Computed values

DFT-PBE run on PtIrGeSi (space group Pmn21), +1% uniaxial strain along [010] finished: calculated bandgap = 0.00 eV
DFT (LDA) run on SnC (space group R3m) finished: calculated bandgap = 0.97 eV
SevenNet-l3i5 (machine-learned potential) run on rhombohedral BiSe3Tl3 (space group #160) finished: elastic stiffness constant C44 = 2.67 GPa, isotropic Poisson ratio (VRH) = 0.357, speed of sound (longitudinal, polycrystalline) = 1.411 km/s, transverse acoustic velocity vT in polycrystalline form = 0.665 km/s, θD from the mean sound velocity = 69.53 K
DFT-PBE run on orthorhombic C2CrN2W3 (space group #42), biaxially strained by +1.2% in the (001) plane finished: density of electronic states g(E) within roughly 0.2 eV on either side of the Fermi level = 0.408 states/eV per atom, strain energy Es = 7.713 meV/atom, half-trace of the in-plane stress tensor (compression negative) = 10.13 GPa